DFT results

BaLaSi₂ [Cmcm], N interstitial defect by DFT (r2SCAN) → E_bind (single N interstitial) 0.99 eV, lattice volume expansion due to a single nitrogen interstitial 0.7 Å³, change in the cell's net magnetic moment due to a single nitrogen interstitial 0.07 μB
C₃Ga₂Zr₅ [R3̄m], N interstitial defect by DFT (r2SCAN) → E_bind (single N interstitial) 0.97 eV, lattice volume expansion due to a single nitrogen interstitial 8.0 Å³, change in the cell's net magnetic moment due to a single nitrogen interstitial 0.00 μB
Nd₃Si₄Zn₄ [Immm], N interstitial defect by revTPSS (remark: in a cell of 22 atoms) → E_bind (single N interstitial) -0.41 eV, lattice volume expansion due to a single nitrogen interstitial 2.5 Å³
N₂ScTa [P6₃/mmc], N self-interstitial by DFT (r2SCAN) → E_bind (single N interstitial) -3.81 eV, lattice volume expansion due to a single nitrogen interstitial 11.9 Å³, change in the cell's net magnetic moment due to a single nitrogen interstitial 0.00 μB
Hf₃N₂Zr [C2/m], N self-interstitial by DFT (r2SCAN) → E_bind (single N interstitial) 3.76 eV, lattice volume expansion due to a single nitrogen interstitial -1.3 Å³, change in the cell's net magnetic moment due to a single nitrogen interstitial 0.00 μB
Al₄Co [Cmmm], N interstitial defect by DFT (r2SCAN) → E_bind (single N interstitial) 0.76 eV, lattice volume expansion due to a single nitrogen interstitial 13.4 Å³, change in the cell's net magnetic moment due to a single nitrogen interstitial 0.00 μB
Ge₂Nb₃ [P4/mbm], N interstitial defect by DFT (r2SCAN) → E_bind (single N interstitial) 0.43 eV, lattice volume expansion due to a single nitrogen interstitial 6.1 Å³, change in the cell's net magnetic moment due to a single nitrogen interstitial 0.00 μB
orthorhombic CMo₂, N interstitial defect by DFT (r2SCAN) → E_bind (single N interstitial) -0.57 eV, lattice volume expansion due to a single nitrogen interstitial 4.2 Å³, change in the cell's net magnetic moment due to a single nitrogen interstitial 0.00 μB